Relaxed structures from a DFT study of Ti on Ga's site at the Ga core of the 30° Shockley partial in GaAs (F-43m)

They can include metastable forms and reference structures, such as a clean host or a free molecule. Learned potentials proposed many of the starting structures, and made any amorphous part.

The defect in the dipole's cell (As288Ga287Ti, charge -1, net moment 2 μB), relaxed in r2SCAN:
576
Lattice="21.4436 -19.6645 0.9696 20.3312 19.6645 -0.8532 0 0 16.0337" pbc="T T T"
As 12.493 9.406 -0.371
Ga 28.726 10.226 -0.28
As 17.196 6.13 -0.19
As 24.153 6.122 -0.153
Ga 19.516 6.94 -0.155
Ga 26.459 6.938 -0.203
As 19.49 9.393 -0.165
As 26.429 9.388 -0.205
Ga 14.829 10.213 -0.238
Ga 21.806 10.207 -0.156
As 14.856 12.673 -0.216
Ga 24.219 3.67 -0.101
As 21.808 12.662 -0.117
Ga 17.187 13.486 -0.13
Ga 24.119 13.479 -0.143
As 24.141 15.932 -0.066
Ga 15.213 0.408 0.038
As 17.254 15.942 -0.031
Ga 19.581 16.776 -0.01
As 12.967 -0.46 0.109
Ga 26.853 -2.86 0.221
As 31.562 -3.609 0.299
Ga 12.99 -2.921 0.278
Ga 10.735 -6.306 0.472
Ga 31.59 -6.084 0.466
As 10.759 -3.898 0.475
As 8.396 -7.007 0.604
Ga 6.107 -2.901 0.734
Ti 33.926 -2.773 0.85
As 6.141 -0.429 0.893
Ga 3.902 0.44 0.983
As 41.205 -0.424 1.117
Ga 38.922 0.415 1.179
As 4.221 2.885 1.213
Ga 6.588 3.681 1.282
As 34.218 -0.331 1.387
As 6.638 6.143 1.372
Ga 34.491 3.752 1.519
As 34.529 6.192 1.548
Ga 8.984 6.932 1.549
Ga 11.329 10.265 1.603
As 11.428 2.808 1.673
As 32.19 3.008 1.685
As 13.69 6.13 1.712
Ga 29.909 6.997 1.678
As 29.894 9.435 1.701
As 9.586 -0.625 1.773
Ga 13.744 3.671 1.788
As 27.623 6.134 1.793
Ga 16.017 6.944 1.799
As 16.002 9.401 1.779
As 22.964 9.39 1.844
Ga 18.327 10.213 1.837
Ga 25.274 10.205 1.809
As 25.268 12.655 1.842
As 30.064 -0.401 1.949
As 18.437 2.857 1.901
As 25.383 2.854 1.907
Ga 20.747 3.671 1.913
Ga 27.68 3.678 1.85
As 20.682 6.124 1.858
Ga 22.994 6.937 1.852
As 18.342 12.669 1.876
Ga 20.663 13.488 1.898
As 23.221 -0.42 2.042
Ga 11.776 0.39 2.045
Ga 25.521 0.401 2.003
As 20.712 15.943 1.985
Ga 23.028 16.775 1.967
As 16.299 -0.418 2.088
Ga 18.588 0.407 2.052
As 18.726 -16.784 2.221
Ga 21.04 -15.956 2.186
As 21.042 -3.686 2.185
Ga 16.414 -2.871 2.205
Ga 23.353 -2.871 2.184
As 21.106 -13.5 2.258
Ga 16.5 -12.666 2.32
Ga 23.427 -12.683 2.267
As 16.504 -10.217 2.34
As 23.449 -10.226 2.29
Ga 18.812 -9.404 2.293
Ga 25.774 -9.414 2.332
As 18.79 -6.953 2.273
As 25.765 -6.956 2.3
Ga 14.162 -6.162 2.345
Ga 21.101 -6.138 2.254
As 14.126 -3.711 2.293
As 28.05 -3.679 2.269
Ga 30.374 -2.82 2.284
Ga 28.092 -6.136 2.367
Ga 9.566 -3.013 2.411
Ga 32.181 0.68 2.415
As 30.45 -10.254 2.473
Ga 11.882 -9.448 2.467
As 11.872 -7.012 2.489
As 32.791 -6.919 2.511
Ga 7.241 -6.196 2.625
Ga 35.136 -6.125 2.738
As 7.257 -3.754 2.683
As 35.239 -3.653 2.84
Ga 7.5 0.403 2.782
Ga 37.58 -2.886 2.972
As 2.817 -0.424 2.984
Ga 0.541 0.422 3.045
As 37.793 -0.427 3.174
Ga 35.536 0.438 3.328
As 7.804 2.824 3.272
As 35.626 2.905 3.493
Ga 10.18 3.592 3.606
As 10.165 6.078 3.583
Ga 33.38 6.996 3.571
As 12.495 9.414 3.636
Ga 31.082 3.855 3.701
As 31.05 6.268 3.689
Ga 12.494 6.937 3.689
Ga 28.738 10.23 3.726
As 14.934 2.855 3.834
As 28.843 2.861 3.843
As 17.193 6.127 3.819
Ga 26.466 6.95 3.803
As 19.493 9.395 3.843
As 26.435 9.4 3.802
Ga 14.826 10.23 3.765
As 14.846 12.696 3.791
As 21.917 2.853 3.929
Ga 17.254 3.673 3.885
Ga 24.219 3.671 3.905
As 24.161 6.125 3.854
Ga 19.514 6.94 3.854
Ga 21.81 10.212 3.853
As 21.821 12.668 3.889
Ga 17.184 13.493 3.883
Ga 24.135 13.491 3.865
As 24.184 15.947 3.937
As 26.632 -0.421 4.049
Ga 22.058 0.402 4.036
Ga 28.919 0.379 3.971
As 17.263 15.947 4
Ga 19.585 16.777 4.014
As 12.791 -0.439 4.131
As 19.764 -0.417 4.058
Ga 15.09 0.407 4.058
As 22.184 -16.781 4.182
Ga 24.517 -15.954 4.195
Ga 17.594 -15.946 4.248
As 17.575 -3.688 4.213
As 24.532 -3.69 4.211
Ga 19.875 -2.868 4.178
Ga 26.85 -2.866 4.241
As 17.646 -13.491 4.309
As 24.586 -13.497 4.273
Ga 19.956 -12.676 4.272
Ga 26.921 -12.688 4.336
As 19.968 -10.221 4.295
As 26.953 -10.224 4.349
Ga 22.284 -9.408 4.291
As 15.327 -6.96 4.342
As 22.267 -6.954 4.268
Ga 17.629 -6.139 4.277
Ga 24.587 -6.143 4.289
Ga 12.946 -2.89 4.282
As 13.049 -10.235 4.447
Ga 15.349 -9.407 4.355
As 29.301 -6.93 4.397
As 31.677 -3.574 4.37
Ga 29.288 -9.405 4.452
Ga 10.688 -6.155 4.479
Ga 31.633 -6.059 4.483
As 10.655 -3.694 4.48
As 8.392 -6.99 4.613
Ga 6.172 -2.894 4.736
As 6.385 -0.431 4.835
Ga 34.069 -2.841 4.853
Ga 4.075 0.414 4.943
Ga 32.252 0.662 4.894
As 41.163 -0.423 5.148
Ga 38.879 0.42 5.223
As 4.25 2.872 5.211
As 34.373 -0.424 5.307
Ga 6.607 3.666 5.277
As 6.65 6.133 5.368
Ga 34.509 3.774 5.515
As 34.534 6.209 5.56
Ga 8.991 6.927 5.554
Ga 11.329 10.259 5.614
As 11.4 2.801 5.689
As 32.227 2.989 5.654
As 13.683 6.122 5.723
Ga 29.903 7.013 5.719
As 29.89 9.448 5.723
Ga 13.726 3.657 5.803
Ga 27.671 3.685 5.829
As 27.618 6.14 5.802
Ga 16.011 6.943 5.804
As 16 9.402 5.78
Ga 18.328 10.211 5.844
Ga 25.273 10.204 5.818
As 30.236 -0.35 5.948
As 18.436 2.856 5.908
As 25.376 2.856 5.916
Ga 20.746 3.67 5.921
As 20.683 6.123 5.865
Ga 22.994 6.937 5.857
As 22.964 9.389 5.852
As 18.347 12.666 5.88
As 25.265 12.653 5.856
Ga 20.669 13.488 5.903
Ga 18.584 0.406 6.036
Ga 25.484 0.402 6.039
As 20.734 15.943 5.992
Ga 23.051 16.782 5.967
As 16.294 -0.417 6.059
As 23.194 -0.422 6.067
Ga 11.597 0.374 6.124
As 18.723 -16.782 6.237
Ga 21.04 -15.954 6.2
As 21.038 -3.685 6.197
Ga 16.399 -2.869 6.202
Ga 23.349 -2.872 6.194
As 21.106 -13.498 6.268
Ga 16.507 -12.659 6.329
Ga 23.427 -12.677 6.277
As 23.453 -10.22 6.298
Ga 18.813 -9.4 6.305
Ga 25.78 -9.407 6.341
As 18.787 -6.949 6.286
As 25.778 -6.947 6.307
Ga 14.156 -6.15 6.345
Ga 21.098 -6.137 6.265
As 14.109 -3.7 6.284
As 28.081 -3.658 6.273
Ga 30.411 -2.785 6.295
As 16.505 -10.211 6.353
As 11.862 -6.993 6.45
Ga 28.106 -6.12 6.373
As 30.453 -10.259 6.482
Ga 11.876 -9.431 6.453
As 32.791 -6.928 6.531
Ga 7.236 -6.194 6.643
Ga 9.535 -2.965 6.569
As 7.241 -3.758 6.723
Ga 35.131 -6.144 6.767
As 35.183 -3.685 6.887
As 2.881 -0.416 6.934
Ga 7.41 0.407 6.94
Ga 37.535 -2.876 6.972
As 9.58 -0.6 7.045
Ga 0.594 0.419 7.013
As 37.709 -0.415 7.216
As 7.767 2.839 7.299
Ga 35.415 0.447 7.36
As 35.603 2.905 7.499
Ga 10.155 3.586 7.621
As 10.159 6.073 7.596
Ga 33.37 7.003 7.582
As 12.495 9.407 7.646
Ga 31.083 3.736 7.689
As 31.068 6.187 7.688
Ga 12.488 6.931 7.698
Ga 28.725 10.238 7.738
As 14.94 2.847 7.842
As 28.812 2.886 7.841
As 17.195 6.129 7.823
Ga 26.458 6.941 7.814
As 26.429 9.392 7.812
Ga 14.829 10.214 7.775
As 14.857 12.675 7.801
Ga 28.997 0.441 7.913
As 21.912 2.852 7.939
Ga 17.25 3.676 7.889
Ga 24.216 3.671 7.915
As 24.152 6.123 7.864
Ga 19.514 6.94 7.862
As 19.492 9.394 7.851
Ga 21.809 10.21 7.861
As 21.814 12.665 7.9
Ga 17.189 13.487 7.886
Ga 24.125 13.487 7.874
As 26.698 -0.409 8.027
As 17.255 15.943 7.984
As 24.163 15.941 7.955
Ga 19.588 16.777 8.009
As 12.898 -0.433 8.111
As 19.723 -0.416 8.072
Ga 15.158 0.398 8.061
Ga 22.023 0.399 8.053
As 22.199 -16.784 8.184
Ga 24.531 -15.959 8.194
As 17.554 -3.683 8.22
As 24.541 -3.684 8.214
Ga 19.856 -2.867 8.184
Ga 26.861 -2.858 8.237
Ga 17.582 -15.955 8.261
As 17.641 -13.498 8.319
As 24.592 -13.502 8.273
Ga 19.953 -12.681 8.281
Ga 26.929 -12.699 8.337
As 19.97 -10.225 8.302
Ga 22.286 -9.408 8.298
As 22.271 -6.953 8.274
Ga 17.615 -6.135 8.286
Ga 24.591 -6.139 8.294
Ga 12.951 -2.888 8.293
As 26.954 -10.233 8.354
Ga 15.336 -9.404 8.364
As 15.309 -6.954 8.351
As 29.295 -6.936 8.406
As 31.644 -3.584 8.395
As 13.028 -10.215 8.455
Ga 29.286 -9.411 8.459
Ga 10.726 -6.252 8.494
Ga 31.624 -6.066 8.498
As 10.718 -3.846 8.498
As 8.396 -6.995 8.623
Ga 6.13 -2.872 8.756
Ga 33.998 -2.808 8.879
As 6.214 -0.407 8.923
Ga 3.959 0.424 8.991
As 41.221 -0.424 9.128
Ga 38.933 0.411 9.193
As 4.228 2.877 9.23
As 34.165 -0.369 9.317
Ga 6.59 3.673 9.294
As 6.641 6.137 9.387
Ga 34.489 3.747 9.539
As 34.527 6.189 9.563
Ga 8.986 6.924 9.564
Ga 11.328 10.251 9.623
As 11.414 2.795 9.695
As 32.189 2.994 9.701
As 13.686 6.123 9.729
Ga 29.907 7.002 9.698
As 29.891 9.44 9.718
Ga 13.727 3.662 9.804
As 27.621 6.137 9.81
Ga 16.014 6.936 9.812
As 16.003 9.391 9.789
Ga 25.272 10.204 9.826
As 18.429 2.855 9.918
As 25.38 2.856 9.923
Ga 20.741 3.669 9.931
Ga 27.676 3.682 9.866
As 20.679 6.122 9.875
Ga 22.991 6.936 9.869
As 22.962 9.388 9.862
Ga 18.327 10.21 9.853
As 18.343 12.667 9.892
As 25.266 12.653 9.861
Ga 20.663 13.487 9.914
As 9.513 -0.609 9.955
As 30.042 -0.407 9.969
Ga 25.514 0.403 10.017
As 20.715 15.943 10.004
Ga 23.034 16.778 9.983
As 16.267 -0.415 10.112
As 23.215 -0.421 10.054
Ga 11.697 0.366 10.092
Ga 18.564 0.405 10.072
As 18.731 -16.789 10.238
Ga 21.045 -15.96 10.203
As 21.035 -3.687 10.195
Ga 16.394 -2.866 10.224
Ga 23.344 -2.872 10.192
As 21.108 -13.504 10.274
Ga 16.498 -12.668 10.336
Ga 23.43 -12.687 10.281
As 23.45 -10.229 10.305
Ga 18.81 -9.405 10.308
Ga 25.775 -9.417 10.345
As 18.786 -6.953 10.286
As 25.766 -6.959 10.314
Ga 21.097 -6.139 10.267
As 14.101 -3.694 10.307
As 28.047 -3.68 10.285
Ga 30.369 -2.822 10.32
As 16.501 -10.219 10.354
Ga 14.15 -6.145 10.365
Ga 28.091 -6.136 10.382
Ga 32.17 0.652 10.401
As 30.45 -10.262 10.491
Ga 11.875 -9.429 10.487
As 11.858 -6.99 10.51
As 32.791 -6.937 10.539
Ga 9.548 -2.96 10.481
Ga 7.236 -6.191 10.645
As 7.253 -3.755 10.711
Ga 35.134 -6.156 10.764
As 35.187 -3.698 10.858
Ga 7.528 0.396 10.913
Ga 37.544 -2.893 10.967
As 2.84 -0.422 10.995
Ga 0.556 0.416 11.059
As 37.786 -0.439 11.178
Ga 35.502 0.358 11.29
As 7.781 2.835 11.305
As 35.614 2.85 11.493
Ga 10.156 3.582 11.617
As 10.162 6.069 11.604
Ga 33.378 6.99 11.585
Ga 31.082 3.844 11.715
As 31.05 6.26 11.704
Ga 12.489 6.925 11.706
As 12.493 9.4 11.655
Ga 28.737 10.227 11.744
As 17.188 6.122 11.835
Ga 26.464 6.949 11.82
As 26.433 9.398 11.819
Ga 14.829 10.202 11.779
As 14.853 12.658 11.8
As 14.924 2.847 11.851
As 21.916 2.852 11.944
As 28.837 2.862 11.857
Ga 17.246 3.667 11.903
Ga 24.217 3.67 11.922
As 24.159 6.123 11.871
Ga 19.509 6.936 11.871
As 19.49 9.391 11.86
Ga 21.807 10.209 11.87
As 21.817 12.665 11.907
Ga 17.179 13.483 11.899
Ga 24.13 13.487 11.881
Ga 22.057 0.401 12.05
Ga 28.906 0.382 11.99
As 17.232 15.939 12.004
As 24.176 15.944 11.96
Ga 19.563 16.774 12.022
As 19.763 -0.418 12.067
As 26.621 -0.423 12.062
Ga 15.061 0.399 12.098
As 22.185 -16.786 12.2
Ga 24.517 -15.958 12.207
As 17.573 -3.69 12.223
As 24.512 -3.697 12.217
Ga 19.873 -2.87 12.191
Ga 26.821 -2.869 12.24
As 12.749 -0.437 12.194
Ga 17.577 -15.968 12.26
As 17.639 -13.508 12.322
As 24.585 -13.501 12.288
Ga 19.949 -12.687 12.285
Ga 26.919 -12.691 12.348
As 19.964 -10.23 12.308
Ga 22.28 -9.415 12.304
As 22.261 -6.96 12.28
Ga 17.628 -6.141 12.292
Ga 24.579 -6.15 12.3
Ga 12.937 -2.884 12.313
As 26.949 -10.228 12.364
Ga 15.347 -9.409 12.369
As 15.325 -6.962 12.351
As 29.294 -6.939 12.412
As 31.648 -3.588 12.398
As 13.049 -10.24 12.457
Ga 29.283 -9.413 12.467
Ga 10.682 -6.152 12.517
Ga 31.624 -6.07 12.502
As 10.646 -3.691 12.533
As 8.388 -6.994 12.63
Ga 6.163 -2.902 12.756
Ga 34.037 -2.862 12.873
As 6.345 -0.437 12.904
Ga 32.25 0.635 12.886
Ga 4.048 0.416 12.989
As 41.154 -0.426 13.155
Ga 38.866 0.409 13.232
As 4.24 2.875 13.232
As 34.372 -0.445 13.324
Ga 6.592 3.682 13.293
As 6.641 6.141 13.391
Ga 34.507 3.746 13.514
As 34.534 6.187 13.568
Ga 8.985 6.925 13.568
Ga 11.324 10.249 13.63
As 11.379 2.781 13.718
As 32.224 2.964 13.663
As 13.675 6.109 13.742
Ga 29.903 7.005 13.733
As 29.891 9.44 13.738
Ga 13.717 3.642 13.82
Ga 27.67 3.683 13.845
As 27.617 6.138 13.818
Ga 16.006 6.931 13.824
As 15.996 9.39 13.801
Ga 25.271 10.198 13.835
As 18.439 2.855 13.924
As 25.375 2.854 13.933
Ga 20.748 3.669 13.938
As 20.682 6.122 13.882
Ga 22.994 6.934 13.874
As 22.961 9.386 13.869
Ga 18.323 10.205 13.861
As 25.26 12.647 13.873
As 18.342 12.661 13.898
Ga 20.663 13.484 13.918
As 30.225 -0.362 13.953
As 20.716 15.94 14.002
Ga 23.031 16.779 13.98
As 16.314 -0.424 14.069
As 23.195 -0.424 14.081
Ga 18.599 0.405 14.051
Ga 25.484 0.4 14.056
Ga 21.031 -15.959 14.214
As 21.037 -3.689 14.211
Ga 16.413 -2.876 14.221
Ga 23.346 -2.874 14.209
As 18.714 -16.79 14.251
As 21.1 -13.503 14.283
Ga 16.503 -12.669 14.34
Ga 23.421 -12.682 14.291
As 23.446 -10.226 14.313
Ga 18.812 -9.407 14.318
As 18.787 -6.955 14.299
As 25.763 -6.957 14.321
Ga 21.098 -6.141 14.28
As 14.124 -3.713 14.294
As 28.024 -3.672 14.269
Ga 30.33 -2.805 14.286
Ga 11.618 0.371 14.253
As 16.504 -10.22 14.364
Ga 25.772 -9.415 14.355
Ga 14.164 -6.163 14.361
Ga 28.089 -6.132 14.382
As 30.447 -10.264 14.499
Ga 11.881 -9.451 14.467
As 11.873 -7.016 14.463
As 32.785 -6.943 14.545
Ga 9.529 -3.012 14.639
Ga 7.232 -6.212 14.658
As 7.228 -3.774 14.744
Ga 35.137 -6.181 14.763
As 35.166 -3.739 14.891
Ga 37.518 -2.888 14.991
As 2.843 -0.418 14.961
Ga 0.562 0.419 15.032
Ga 7.338 0.426 14.993
As 37.705 -0.425 15.232
As 9.512 -0.618 15.264
As 7.755 2.849 15.316
Ga 35.414 0.433 15.39
As 35.597 2.899 15.512
Ga 10.149 3.596 15.642
As 10.153 6.079 15.615
Ga 33.375 6.988 15.592
Ga 31.084 3.729 15.697
As 31.071 6.18 15.701
Ga 12.487 6.931 15.716
Ga 29.004 0.438 15.927
As 14.948 2.849 15.857
As 28.813 2.882 15.857
Ga 17.26 3.678 15.907
As 26.702 -0.411 16.044
As 21.915 2.851 15.956
As 19.737 -0.418 16.086
Ga 22.033 0.398 16.07
As 22.187 -16.784 16.202
Ga 24.518 -15.957 16.21
As 17.567 -3.69 16.236
As 24.535 -3.686 16.233
Ga 19.868 -2.869 16.203
Ga 17.576 -15.958 16.275
As 17.638 -13.5 16.334
As 24.583 -13.502 16.292
Ga 19.95 -12.683 16.297
As 19.968 -10.226 16.319
Ga 22.284 -9.41 16.315
As 22.269 -6.955 16.291
Ga 17.623 -6.142 16.303
Ga 24.589 -6.141 16.312
Ga 26.918 -12.698 16.357
As 26.943 -10.236 16.373
Ga 15.341 -9.414 16.378
As 15.319 -6.965 16.365
As 29.272 -6.954 16.418
As 13.035 -10.232 16.468
Ga 29.275 -9.423 16.475
